{"compound": "single Mg adatom at a square-microfacet (A-type) step on the Ir(111) surface", "method": "transition-state theory on PBEsol with r2SCAN+rVV10's prefactor", "remark": "the same calculation in r2SCAN+rVV10 missed its lab check on barriers; only a scale, as the barrier is under 3 kT", "terrace diffusion hop rate per path at 250 °C [s⁻¹]": 2.6e+11, "terrace diffusion hop rate per path at 400 °C [s⁻¹]": 4.4e+11}